Simulation summary

- HgCdTe2 in P-4m2: r²SCAN logarithmic mean energy of the phonons that couple with 0.1 holes per atom in r2SCAN 4.6 meV